According to r2SCAN meta-GGA, an O atom (bonded to 1 Ga and 3 Zn; 2.66 Å from the defect) at an O vacancy (charge 0; the missing O was bonded to 2 In and 1 Zn; nearest metals Zn at 1.7 Å, In at 1.8 Å, In at 2.2 Å, Zn at 2.7 Å and Zn at 3.1 Å) in amorphous-phase InGaZnO₄ (remark: such values missed their lab check; a learned potential made the glass) has a ¹⁷O C_Q of 1.82 MHz and an EFG asymmetry parameter η of 0.82.